Computed values

Sr₄Pt₃ intermetallic in P4/mmm, tetragonal / r2SCAN / density 7.83 g/cm³ / energy above competing phases 72 meV/atom / cohesive energy 4.22 eV/atom / states at Fermi level 0.26 per eV per atom
Ni₂CuBe₂ intermetallic in I4mm, tetragonal / r2SCAN / density 7.13 g/cm³ / cohesive energy 4.46 eV/atom / states at Fermi level 0.287 per eV per atom
Br₂Cl₂Cu₃Rb in C2, monoclinic / r2SCAN / density 3.97 g/cm³ / energy above competing phases 29 meV/atom / cohesive energy 3.09 eV/atom
YCd₂ intermetallic in P6/mmm, hexagonal / r2SCAN / density 7.14 g/cm³ / energy above competing phases -34 meV/atom / cohesive energy 2.47 eV/atom / states at Fermi level 0.61 per eV per atom
Ti2RuIr in Fm-3m / PBEsol / density 11.27 g/cm³ / states at Fermi level 1.02 per eV per atom
lithium barium lutetium oxide (LiBaLuO₃) in Cmcm, orthorhombic / r2SCAN+rVV10 / density 7.31 g/cm³ / energy above competing phases -22 meV/atom / cohesive energy 5.96 eV/atom
In₃PSe₃Sn in P3m1, trigonal / rev-vdW-DF2 / density 5.22 g/cm³ / energy above competing phases 64 meV/atom
AsBaHZn in P3m1, trigonal / r2SCAN / density 5.61 g/cm³ / energy above competing phases -75 meV/atom / cohesive energy 3.05 eV/atom
LaNi₂Sn₂ intermetallic in P4/nmm, tetragonal / r2SCAN / density 8.07 g/cm³ / energy above competing phases -14 meV/atom / cohesive energy 4.53 eV/atom / states at Fermi level 0.63 per eV per atom
BeO₄PbSi in Cc, monoclinic / r2SCAN / density 5.95 g/cm³ / energy above competing phases -10 meV/atom / cohesive energy 5.79 eV/atom
Cs₂FH in P4/mmm, tetragonal / r2SCAN / density 4.68 g/cm³ / energy above competing phases 53 meV/atom / cohesive energy 2.65 eV/atom
rubidium fluoride (RbF₂) in I4/mmm, tetragonal / r2SCAN / density 3.46 g/cm³ / energy above competing phases 36 meV/atom / cohesive energy 2.84 eV/atom